{"compound": "Fe2Zn5", "space_group": "P4/mbm", "method": "DFT (r2SCAN)", "average vacancy-set energy [eV]": 0.92}
{"compound": "Al2NiY", "space_group": "No. 63", "method": "DFT (r2SCAN)", "average vacancy-set energy [eV]": 2.22}
{"compound": "Y2Cu3Si", "space_group": "P21/m", "method": "DFT (r2SCAN)", "average vacancy-set energy [eV]": 1.69}
{"compound": "Mg2Ag3Ga", "space_group": "Cmmm", "method": "DFT (r2SCAN)", "average vacancy-set energy [eV]": 0.23}
{"compound": "D03 CoFe3", "method": "DFT (r2SCAN)", "average vacancy-set energy [eV]": 1.91}
{"compound": "IrYLa4Sb2", "space_group": "No. 62", "method": "DFT (r2SCAN)", "average vacancy-set energy [eV]": 1.36}
{"compound": "GaGdGe", "space_group": "No. 156", "method": "DFT (r2SCAN)", "average vacancy-set energy [eV]": 0.68}
{"compound": "Ac2ZnIn", "space_group": "Fm-3m", "method": "DFT (r2SCAN)", "average vacancy-set energy [eV]": 1.03}
{"compound": "Ga3Fe2", "space_group": "No. 164", "method": "DFT (r2SCAN)", "average vacancy-set energy [eV]": 0.95}
{"compound": "RuYSi2", "space_group": "No. 11", "method": "DFT (PBEsol)", "average vacancy-set energy [eV]": 2.25}
{"compound": "Pt3Pd2La", "space_group": "No. 191", "method": "DFT-LDA", "average vacancy-set energy [eV]": 1.83}
{"compound": "La3NiZn3", "space_group": "Imm2", "method": "DFT (r2SCAN)", "average vacancy-set energy [eV]": 0.85}
{"compound": "CuGd2", "space_group": "No. 139", "method": "DFT (r2SCAN)", "average vacancy-set energy [eV]": 1.46}
{"compound": "AlRh2Ca2", "space_group": "No. 71", "method": "DFT (r2SCAN)", "average vacancy-set energy [eV]": 1.76}
{"compound": "Pb3Gd5", "space_group": "No. 193", "method": "r2SCAN+rVV10", "average vacancy-set energy [eV]": 1.91}
{"compound": "Ga3Mn5", "space_group": "No. 123", "method": "DFT (r2SCAN)", "average vacancy-set energy [eV]": 1.16}
{"compound": "FeRh3", "space_group": "I4/mmm", "method": "DFT (r2SCAN)", "average vacancy-set energy [eV]": 1.84}
{"compound": "Ti2Ge3", "space_group": "No. 64", "method": "DFT (r2SCAN)", "average vacancy-set energy [eV]": 1.40}
{"compound": "NiCoSi4", "space_group": "No. 166", "method": "DFT (r2SCAN)", "average vacancy-set energy [eV]": 1.90}
{"compound": "ZnNiPr2", "space_group": "No. 38", "method": "DFT (r2SCAN)", "average vacancy-set energy [eV]": 0.85}
{"compound": "Pd2Ni", "space_group": "No. 139", "method": "DFT (r2SCAN)", "average vacancy-set energy [eV]": 1.32}
{"compound": "Ga4Mn", "space_group": "No. 229", "method": "DFT (r2SCAN)", "average vacancy-set energy [eV]": 1.86}
{"compound": "Zr2Ni3Ge4", "space_group": "Cmce", "method": "DFT (PBEsol)", "average vacancy-set energy [eV]": 1.04}
{"compound": "Al8NiHf2", "space_group": "No. 123", "method": "DFT (r2SCAN)", "average vacancy-set energy [eV]": 0.86}
{"compound": "Au3CsSi2", "space_group": "No. 59", "method": "DFT (r2SCAN)", "average vacancy-set energy [eV]": 1.04}
{"compound": "HfGe", "space_group": "No. 62", "method": "DFT (r2SCAN)", "average vacancy-set energy [eV]": 1.68}
{"compound": "NiCoU", "space_group": "No. 74", "method": "DFT (r2SCAN)", "average vacancy-set energy [eV]": 1.47}
{"compound": "Co3Fe2Er", "space_group": "No. 191", "method": "DFT (r2SCAN)", "average vacancy-set energy [eV]": 2.45}
{"compound": "RhNiSc", "space_group": "No. 74", "method": "DFT (r2SCAN)", "average vacancy-set energy [eV]": 1.68}
{"compound": "Pt2Pd2Fe", "space_group": "No. 139", "method": "DFT (r2SCAN)", "average vacancy-set energy [eV]": 1.36}
{"compound": "CoFe6Si", "space_group": "No. 123", "method": "DFT (r2SCAN)", "average vacancy-set energy [eV]": 1.38}
{"compound": "ZnCoSb2", "space_group": "No. 164", "method": "DFT (r2SCAN)", "average vacancy-set energy [eV]": 0.96}